Calculated properties

Within PBE, half-Heusler HfPdSn (space group F-43m) is found to have a computed band gap of 0.38 eV.